Calculations on SrCaCu2O4 (I4/mmm) with r2SCAN+U yield a calculated minimum vertical gap between the valence and conduction bands of 1.41 eV. With r2SCAN+SOC, we obtain for SrFeRuAs2 (I-4m2) a MAE per unit volume of 0.36 MJ/m³ and a magnetocrystalline anisotropy (MCA) of 0.22 meV per magnetic atom. With r2SCAN+rVV10 shifted to the HSE06 gap, we obtain for SbCNS3F6 (P-1) a real part of the refractive index at 589 nm with the electric field 29° off the a axis of 1.09, a refractive index at 589 nm in a direction 17° from the b axis of 1.86 and a principal index of refraction at λ = 589 nm with vibration direction 19° from c of 2.08. With DFT-r2SCAN, we obtain for Sr2LuRuO6 (P21/c) an occupation n_5d per Lu atom of 1.3, an occupied Lu 5d band centre relative to the VBM of -3.15 eV, an occupation n_4f per Lu atom of 14, an occupied Lu 4f band centre relative to the VBM of -2.12 eV, an occupation n_4d per Ru atom of 5.5 and an occupied Ru 4d band centre relative to the VBM of -4.20 eV.